| formula | symmetry | case | functional | remark | result |
|---|---|---|---|---|---|
| NbRh₂Fe | P4/mmm, #123 | - | GGA-PBEsol | - | M_orb for the most magnetic atomic species 0.066 μ_B |
| NbCo4Pt | F-43m | +1.5% biaxial strain in the (001) plane | r²SCAN | doubtful | M_orb for the most magnetic atomic species 0.046 μ_B; elastic strain energy 5.160 meV atom⁻¹; average in-plane stress (σxx + σyy)/2 (tensile > 0) 4.465 GPa |
| MnCoFe₂ | P4/mmm, #123 | - | LDA | - | M_orb for the most magnetic atomic species 0.057 μ_B |
| Co₂GaGe | Fm-3m, #225 | under uniaxial strain of +1.5% in the [111] direction | WC | - | M_orb for the most magnetic atomic species 0.027 μ_B |